DFT results

crystal  case  functional  remark  fluorine-titanium distance in the transition-state geometry, for the bond that forms [angstrom]  niobium-oxygen distance in the transition-state geometry, for the bond that forms [angstrom]  Nb-F separation at the saddle point (bond broken in the reaction) [angstrom]  lower bound on the imaginary frequency of the transition state [1/cm]
(110)-oriented rutile TiO$_{2}$ with a bare surface  ligand transfer O* + NbF5 → O-NbF4* + F*, which hands F to a top Ti atom (originally bonded to 5 O), 1.15 nm^2 surface supercell  r2SCAN+rVV10  sensitive to the slab's thickness  1.82  2.03  2.59  76